Calculated properties

At the r2SCAN+rVV10 level, Sr(SH)2 [P-3m1] shows a distance to the next valence band of 0.00 eV.

At the DFT (r2SCAN) level, Ga₂O₃ [Cmc2₁] shows an electron density of states mass of 0.35 m_e, an effective density of conduction states at 300 K of 5.2e+18 per cm³, a distance to the next conduction band of 4.07 eV, a hole mass of 8.0 m_e, a hole density of states mass of 8.1 m_e and an effective density of valence states at 300 K of 5.7e+20 per cm³.

At the DFT (r2SCAN) level, Ga₂MgPd₄Sc [R3̄m] shows an electrons per atom (filled shells, Ga 4p) of 2.5 and a band centre from the Fermi level (filled shells, Ga 4p) of -3.33 eV.

According to DFT (r2SCAN), Bi₄CrSbTi₁₀ [I422] has an electrons per atom (filled shells, Bi 6p) of 3.8, a band centre from the Fermi level (filled shells, Bi 6p) of -3.71 eV, an electrons per atom (filled shells, Sb 5s) of 1.5, a band centre from the Fermi level (filled shells, Sb 5s) of -10.82 eV, an electrons per atom (filled shells, Sb 5p) of 3.8 and a band centre from the Fermi level (filled shells, Sb 5p) of -4.24 eV.